Simulation summary

## H-terminated Si(111) (one H per surface Si atom), reaction Si-H* + ZrCl4 → Si-ZrCl3* + HCl (ligand exchange on a hydrogen-ended surface), 1.15 nm² supercell
transition-state theory on HSE06-D3(BJ)//r²SCAN+rVV10 with a CCSD(T) cluster correction results
remark: not checked against measurements
log10 surface reaction rate constant (s⁻¹, from the adsorbed state, 300 °C): -5.4
log10 surface reaction rate constant (s⁻¹, from the adsorbed state, 400 °C): -2.8

## silanol-terminated SiO2(101) in the α-cristobalite structure, αOH = 4.9 OH/nm² (single silanols only), reaction O-H* + Ru(EtCp)(dmpd) → O-Ru(dmpd)* + EtCpH (first ligand exchange; dmpd = 2,4-dimethylpentadienyl), 1.63 nm² surface cell
transition-state theory on rev-vdW-DF2//r²SCAN+rVV10 results
remark: r2SCAN+rVV10 missed its lab check on barriers; the products lie above the transition state
log10 k_ads→TS (k in s⁻¹) at 100 °C: -8.9
log10 k_ads→TS (k in s⁻¹) at 200 °C: -4.3
log10 k_ads→TS (k in s⁻¹) at 300 °C: -1.4
log10 k_ads→TS (k in s⁻¹) at 400 °C: 0.7